Computed values

Compound & Space group & Method & Remark & ΔE$_{f}$ [eV per atom] \\
\hline
CaMgMn4O10 & Amm2 & r2SCAN & not the ground state & -2.0 \\